Computed values

compound & symmetry & case & functional & result \\
\hline
Na-Li-Ca-Bi compound Na₂Li₂CaBi₂ & R3̄m & (112̄0) facet, 7.4 Å film & DFT-PBEsol & calculated smallest direct gap 0.490 eV \\
Ga5NAs4 & Imm2 & (100) surface, 5.8 Å film & DFT-r2SCAN & γ_surf 0.70 J/m² \\
CGaV₂ MAX phase & - & substitutional Ir impurity at the Ga site (Ir_Ga), 25% Ir & DFT (LDA) & density of states N(E) averaged over approximately EF ± 0.4 eV 0.533 states/eV per atom \\
cobalt metal (Co) & - & thin (0001)-oriented layer, about 15 Å thick, with Cu for the outermost Co & DFT-HSE06 & WF 4.63 eV \\